Simulation summary

gas-phase reaction SnCl3(hfac) → SnCl3 + hfac, hfac: hexafluoroacetylacetonato
functional: a collision-limit estimate on PBE0-D3(BJ)
remark: not checked against measurements
upper limit of log10 k∞ (k∞ in s⁻¹) at 200 °C: -10.5
upper limit of log10 k∞ (k∞ in s⁻¹) at 300 °C: -5.0
upper limit of log10 k∞ (k∞ in s⁻¹) at 400 °C: -1.2